First-principles data

| formula | space group | system | method | theoretical energy band gap [eV] |
|---|---|---|---|---|
| RbMg3CdP3 | Pmm2 | on the lattice of CsMg3CdP3 | HSE06 hybrid DFT | 1.9 |